According to HSE06, 2H-WTe$_{2}$ has a median optical excitation energy of 4.123 eV.
According to PBEsol, Cu1 O3 Y1 (Pbcm) has a median optical excitation energy of 2.564 eV.